Calculated properties

Within MACE-MPA-0 (machine-learned potential), GaAl7 (Cmmm) (-3% uniaxial strain along [010]) is found to have a strain energy of 3.472 meV atom⁻¹ and a σ_uniaxial (tensile > 0) of -2.352 GPa.

ordered Hf0.5Zr0.5 (P-6m2) ((0001) plane strained biaxially by +3%, remaining dimensions unchanged) was studied in PET-MAD-S 1.6 (machine-learned potential), where its strain energy equals 27.21 meV atom⁻¹ and its mean in-plane stress σ_∥ (positive = tensile) equals 6.007 GPa.

ordered In0.5Ga0.5P0.5As0.5 (R3m) ((0001)-plane biaxial strain: -1.2%) was studied in GFN1-xTB (tight binding), where its strain energy equals 2.584 meV atom⁻¹ and its mean in-plane stress σ_∥ (positive = tensile) equals -1.422 GPa.

BaPbOS (R3m) (+2% axial strain in the [0001] direction) was studied in MACE-MPA-0 (machine-learned potential), where its strain energy equals 1.328 meV atom⁻¹ and its σ_uniaxial (tensile > 0) equals 0.849 GPa.